Computed values

Co at the Hf position in monoclinic hafnium(IV) oxide (spin state with total moment 4 μB for defect charge +1 and 5 μB for defect charge 0, metastable form of the defect at charge +1) was studied in DD-r²SCAN (remark: the same atoms are lower as another defect; may be a broken-symmetry spin state; such values missed their lab check), where its 1D effective phonon energy ħΩ, charge +1, +1/0 CCD equals 26 meV, its structural relaxation energy of the q = 0 state from the atomic positions of the q = +1 state equals 1.34 eV, its dimensionless Huang–Rhys coupling constant S for the defect relaxing in charge state 0 from its charge +1 geometry equals 41, its 1D effective phonon energy ħΩ, charge 0, +1/0 CCD equals 28 meV and its photoluminescence linewidth at 0 K for recombination of a conduction-band electron with the defect in charge state +1 equals 0.54 eV. Within HSE06, B at the Al position in 2H-aluminium nitride (total spin moment of 1 μB in the +1 charge state and 0 μB in the 0 charge state) (remark: such values missed their lab check) is found to have a 1D effective phonon energy ħΩ, charge +1, +1/0 CCD of 48 meV, a structural relaxation energy of the q = 0 state from the atomic positions of the q = +1 state of 1.48 eV, a dimensionless Huang–Rhys coupling constant S for the defect relaxing in charge state 0 from its charge +1 geometry of 20, a 1D effective phonon energy ħΩ, charge 0, +1/0 CCD of 69 meV and a photoluminescence linewidth at 0 K for recombination of a conduction-band electron with the defect in charge state +1 of 0.48 eV. Ir at the Al position in α-aluminum(III) oxide [R-3c] (total spin moment of 1 μB in the -1 charge state and 2 μB in the -2 charge state) was studied in HISS (remark: one charge is never the lowest (negative U); the spin is unsure; such values missed their lab check), where its 1D effective phonon energy ħΩ, charge -1, -1/-2 CCD equals 42 meV, its structural relaxation energy of the q = -2 state from the atomic positions of the q = -1 state equals 1.95 eV, its dimensionless Huang–Rhys coupling constant S for the defect relaxing in charge state -2 from its charge -1 geometry equals 47 and its 1D effective phonon energy ħΩ, charge -2, -1/-2 CCD equals 36 meV. Within r2SCAN, S on O's site in InGaZnO4 [P2/m] (with its cations ordered, on the O site with 3 In + 1 Zn neighbours at a mean 2.12 Å, net spin 0 μB at charge +4 and 1 μB at charge +3) (remark: it has rearranged away from the named sites; one charge is never the lowest (negative U); an unsure charge correction; one vibration describes it poorly; such values missed their lab check) is found to have a 1D effective phonon energy ħΩ, charge +4, +4/+3 CCD of 35 meV and a 1D effective phonon energy ħΩ, charge +3, +4/+3 CCD of 15 meV. The Ga vacancy in beta-gallium sesquioxide (Ga site type: 4 × O at mean 1.84 Å, spin polarization 2 μB at q = +1 and 1 μB at q = 0) was studied in r2SCAN (remark: the same atoms are lower as another defect; one charge is never the lowest (negative U); the spin is unsure; such values missed their lab check), where its 1D effective phonon energy ħΩ, charge +1, +1/0 CCD equals 29 meV, its structural relaxation energy of the q = 0 state from the atomic positions of the q = +1 state equals 0.99 eV, its dimensionless Huang–Rhys coupling constant S for the defect relaxing in charge state 0 from its charge +1 geometry equals 26, its 1D effective phonon energy ħΩ, charge 0, +1/0 CCD equals 32 meV and its photoluminescence linewidth at 0 K for recombination of a conduction-band electron with the defect in charge state +1 equals 0.44 eV. Within HISS, an interstitial F atom in monoclinic zirconium(IV) oxide (spin state with total moment 2 μB for defect charge +1 and 1 μB for defect charge 0, metastable form of the defect at charge 0) (remark: the same atoms are lower as another defect; such values missed their lab check) is found to have a 1D effective phonon energy ħΩ, charge +1, +1/0 CCD of 34 meV, a structural relaxation energy of the q = 0 state from the atomic positions of the q = +1 state of 1.72 eV, a dimensionless Huang–Rhys coupling constant S for the defect relaxing in charge state 0 from its charge +1 geometry of 43, a 1D effective phonon energy ħΩ, charge 0, +1/0 CCD of 36 meV and a photoluminescence linewidth at 0 K for recombination of a conduction-band electron with the defect in charge state +1 of 0.64 eV. Within HSE06, the In vacancy in zincblende indium monophosphide (total spin moment of 2 μB in the -1 charge state and 1 μB in the -2 charge state) (remark: the same atoms are lower as another defect; the spin is unsure; such values missed their lab check) is found to have a 1D effective phonon energy ħΩ, charge -1, -1/-2 CCD of 11 meV, a structural relaxation energy of the q = -2 state from the atomic positions of the q = -1 state of 0.40 eV, a dimensionless Huang–Rhys coupling constant S for the defect relaxing in charge state -2 from its charge -1 geometry of 30 and a 1D effective phonon energy ħΩ, charge -2, -1/-2 CCD of 13 meV. Al at the La position in A-lanthanum sesquioxide (total spin moment of 1 μB in the +1 charge state and 0 μB in the 0 charge state) was studied in HSE06 (remark: such values missed their lab check), where its 1D effective phonon energy ħΩ, charge +1, +1/0 CCD equals 22 meV, its structural relaxation energy of the q = 0 state from the atomic positions of the q = +1 state equals 1.18 eV, its dimensionless Huang–Rhys coupling constant S for the defect relaxing in charge state 0 from its charge +1 geometry equals 40, its 1D effective phonon energy ħΩ, charge 0, +1/0 CCD equals 25 meV and its photoluminescence linewidth at 0 K for recombination of a conduction-band electron with the defect in charge state +1 equals 0.47 eV. Within HSE06, Al at the In position in c-diindium trioxide (In site, CN = 6 (O), d_avg = 2.19 Å, M = 1 μB (q = +1), 0 μB (q = 0), metastable at q = 0) (remark: such values missed their lab check) is found to have a 1D effective phonon energy ħΩ, charge +1, +1/0 CCD of 35 meV, a structural relaxation energy of the q = 0 state from the atomic positions of the q = +1 state of 1.53 eV, a dimensionless Huang–Rhys coupling constant S for the defect relaxing in charge state 0 from its charge +1 geometry of 33 and a 1D effective phonon energy ħΩ, charge 0, +1/0 CCD of 43 meV. P at the N position in β-trisilicon tetranitride (N site, CN = 3 (Si), d_avg = 1.74 Å, M = 1 μB (q = +1), 0 μB (q = 0), metastable at q = +1) was studied in r2SCAN (remark: one charge is never the lowest (negative U); one vibration describes it poorly; such values missed their lab check), where its 1D effective phonon energy ħΩ, charge +1, +1/0 CCD equals 23 meV, its dimensionless Huang–Rhys coupling constant S for the defect relaxing in charge state 0 from its charge +1 geometry equals 36, its 1D effective phonon energy ħΩ, charge 0, +1/0 CCD equals 24 meV and its photoluminescence linewidth at 0 K for recombination of a conduction-band electron with the defect in charge state +1 equals 0.46 eV. Within r2SCAN, Sb at the Si position next to the Ge vacancy in zincblende SiGe (chemically ordered alloy, total spin moment of 1 μ_B in the 0 charge state and 0 μ_B in the -1 charge state) (remark: the same atoms are lower as another defect; may be a broken-symmetry spin state; it has rearranged away from the named sites; a lower electronic state was found; one vibration describes it poorly; such values missed their lab check) is found to have a 1D effective phonon energy ħΩ, charge 0, 0/-1 CCD of 9 meV, a dimensionless Huang–Rhys coupling constant S for the defect relaxing in charge state -1 from its charge 0 geometry of 2.3 and a 1D effective phonon energy ħΩ, charge -1, 0/-1 CCD of 11 meV.